- Al₂O₃/In₀.₅Ga₀.₅As(001) stack (As-terminated substrate), As dangling bond (backed by one As, one Ga and one In) with added F (charge -1; spin moment 1 μB; 0.2 Å into the In0.5Ga0.5As from the interface; nearest its centre are F at 1.4 Å, As at 1.4 Å and Al at 2.8 Å) in a stack: PBEsol on HSE06 geometries (remark: atoms' shifts narrowly missed their lab check; one small model of the interface; the alloy is an ordered stand-in; the passivant doesn't stay bonded at the defect; the defect has rebonded away from its first site) initial-state Al 2p binding-energy shift caused by the defect (one atom 4.1 Å from the defect's centre) -0.33 eV, initial-state O 1s binding-energy shift caused by the defect (one atom 4.4 Å from the defect's centre) -0.28 eV, initial-state Al 2p binding-energy shift caused by the defect (one atom 4.7 Å from the defect's centre, the lower in value of 2 sorts there) -0.51 eV, initial-state Al 2p binding-energy shift caused by the defect (one atom 4.7 Å from the defect's centre, the higher in value of 2 sorts there) -0.30 eV, initial-state As 3d binding-energy shift caused by the defect (one atom 4.9 Å from the defect's centre) -0.05 eV